formula, symmetry, case, experimental value, functional, remark, result
InGa2Al2P5, R3m, "(11-20) surface, 7.8 Å film", -, DFT (PBEsol), -, EA 4.27 eV
hexagonal BN, P-6m2, "isolated sheet, 1L", -, DFT-LDA, -, ΔHf -1.52 eV atom⁻¹
argutite (GeO2), -, "(101) surface, film 9.7 angstroms in thickness", -, r2SCAN meta-GGA, doubtful: it includes the strain energy of another functional's geometry, surface energy per unit area 1.87 J/m2
tetragonal Hf2Pd, I4/mmm, -, -, r2SCAN meta-GGA, doubtful, density of states within about 0.4 eV of the Fermi energy 0.624 states/eV per atom
monoclinic Pb2Be2MgS5, C2/m, "(100) surface, film 19.3 angstroms in thickness", -, DFT (PBE), -, surface energy per unit area 0.09 J/m2
SnSi7, P-43m, -, -, HSE06@PBE, -, computed widest band gap in the vicinity of the Fermi level 0.719 eV; computed E_LUMO − E_HOMO 0.719 eV
hexagonal ReB2, P63/mmc, "substitutional Al on the B site (Al(B)), site fraction 1/16", -, DFT (PBEsol), -, density of states within about 0.4 eV of the Fermi energy 0.227 states/eV per atom
rhombohedral LiGaS2, R3m, "neutral Ga-site vacancy (V(Ga)), supercell size: 28 atoms, reference: pure elements", -, DFT (PBE), -, defect formation enthalpy ΔHf 4.32 eV
rhombohedral In2GaAlO6, R3, "neutral Ga on the Al site (Ga(Al)), simulation box of 40 atoms", -, HSE06@PBE, -, computed widest band gap in the vicinity of the Fermi level 3.483 eV; computed E_LUMO − E_HOMO 3.483 eV
hexagonal SiC, P63/mmc, "(10-10) surface, film 9.9 angstroms in thickness", SiC (phase not stated): mean surface energy = 2.8 J/m² (ceramic), DFT (PBE), doubtful: it includes the strain energy of another functional's geometry, surface energy per unit area 2.98 J/m2
HfZrS4, P2/m, "neutral Zr-on-Hf antisite, 24-atom cell, from the pure elements", -, r2SCAN+D3(BJ), -, defect formation enthalpy ΔHf 0.08 eV
orthorhombic ordered AlP0.4As0.6, Imm2, "neutral Al on the As site (Al(As)) (site 2 of 2), simulation box of 30 atoms", -, DFT (PBEsol), "doubtful: the moment doesn't fit the electron count, so bands are partly filled on this k-mesh", total spin magnetic moment of the cell 1.664 μ_B; maximum site-projected spin moment 0.131 μ_B
monoclinic Ga2Al3P4As, Cm, "(010) surface, film 7.8 angstroms in thickness", -, HSE06@PBE, -, ionization energy 5.96 eV
CaF2, Fm-3m, "(111) surface, 9.2 Å film", bulk CaF2 (Fm-3m): band gap = 11.8 eV (indirect), HSE06@PBE, -, computed band gap Eg 8.85 eV
tetragonal V2FePd, P4/mmm, "(110) surface, film 5.7 angstroms in thickness", -, DFT (PBE), doubtful, surface energy per unit area 2.23 J/m2
Sc2AlN3, -, "(10-10) thin film, approximately 8 Å thick, {211} in cubic notation", -, HSE06 hybrid DFT, -, computed band gap Eg 1.61 eV